hybrid DFT (HSE06) run on β-gallium monosulfide (space group No. 194), substitutional Ni on the S site, 1 of 16 replaced finished: theoretical widest gap in the density of states around EF = 1.629 eV, theoretical HOMO-LUMO energy gap ΔEHL = 1.629 eV; vs experiment: undoped GaS (P63/mmc): band gap 2.4 eV (approximate)
HISS run on Ge3La2Pt2 (space group No. 11), substitutional As on the Ge site (3-fold site), 1 of 12 replaced finished: density of states within about 0.4 eV of the Fermi energy = 0.291 states/eV per atom
DFT (r2SCAN) run on TiTaRuCo (space group Pmmm), Mn substituting for Ta, 1 in 8 finished: cell length a = 3.065 angstrom, unit-cell edge length b = 4.327 angstrom, cell parameter along the c axis = 4.372 angstrom, average bond length at the dopant site (8 nearest neighbors) = 2.673 angstrom, ΔV_atom/V_atom = -0.931 %
EAM (force field) run on Fe3Co6NiPd5 (space group Cm) finished: bulk modulus B = 167 GPa